Calculated properties

With optB88-vdW//r²SCAN+rVV10, we obtain for the reaction LaCp3 → C15H14La* + H* (by C-H scission, on the surface's metal atoms; LaCp3 = tris(cyclopentadienyl)lanthanum) at a full inhibitor layer of aniline (bound by aniline → C6H6N* + ½ H2; 4.5 per nm²) on clean TiN(100) (supercell area of 1.78 nm²) (remark: not checked against measurements; other bonds change too) a ΔE‡ relative to the separated reactants of 2.10 eV, an inhibitor-induced shift in transition-state energy (inhibited minus uninhibited surface, each at its best site) of 2.19 eV and a reaction energy with the products still adsorbed, referenced to the separated reactants of 2.03 eV. With transition-state theory on ωB97M-V//r²SCAN+rVV10, we obtain for the reaction O-H* + HfCp(NMe2)3 → O-Hf(C5H5)(NMe2)2* + HNMe2 (HfCp(NMe2)3 = (cyclopentadienyl)tris(dimethylamido)hafnium) at a full inhibitor layer of octylphosphonic acid (bound by OctPO3H2 + OH* → PC8H17O3* + H* + H2O; 5.0 per nm²), less one molecule per cell, on non-crystalline HfO$_2$ with 6.7 surface OH groups per square nanometer (lateral cell area 1.19 nm², under 10 Pa of gas) (remark: not checked against measurements; from a constrained structure, not a true saddle; one patch of a glass that a learned potential made; the reference layer relaxed to a lower form; with estimated vibrations) a log10 of the first-order rate constant for reaction of the adsorbed species, in s⁻¹, at 250 °C of -62.1. Calculations on bis(cyclopentadienyl)nickel adsorbed on a full inhibitor layer of (dimethylamino)trimethylsilane (bound by SiMe3(NMe2) + H* → SiC3H9* + C2H7N; 2.8 per nm²) on amorphous SiO2 with 4.1 OH per nm² (1.45 nm² cell) with r²SCAN+rVV10 (remark: one patch of a glass that a learned potential made; the slab has a lower form) yield a shortest H–O distance between the molecule and the surface (H in the molecule, O in the surface) of 2.51 angstrom, a precursor Ni height relative to the top of the undisturbed layer (highest heavy atom) of 1.6 angstrom and a net Bader charge on the adsorbed molecule of 0.01 e. With r²SCAN+rVV10, we obtain for tetrakis(dimethylamido)zirconium adsorbed on a full inhibitor layer of butanethiol (bound by BuSH → C4H9S* + ½ H2; 6.1 per nm²) on bare W(110) (1.48 nm² cell) a nearest-neighbour distance from the molecule's H to inhibitor C of 2.73 angstrom, a precursor Zr height relative to the top of the undisturbed layer (highest heavy atom) of 4.3 angstrom and a net Bader charge on the adsorbed molecule of 0.01 e. Calculations on the reaction Ir(acac)3 → C15H20IrO6* + H* (by C-H scission; Ir(acac)3 = tris(acetylacetonato)iridium) on bare Ru(0001) (1.57 nm² cell) with rev-vdW-DF2//r²SCAN+rVV10 (remark: not checked against measurements) yield a ΔE$_r$ for forming the adsorbed products from the non-interacting reactants, with the surface annealed of -3.22 eV.